InAlSe3 (Cmc21)
functional: SCAN
remark: doubtful: it includes the strain energy of another functional's geometry
enthalpy of formation: -0.80 eV/atom

AgRh3Pt5 (Fmm2)
functional: DFT-r2SCAN
enthalpy of formation: 0.05 eV/atom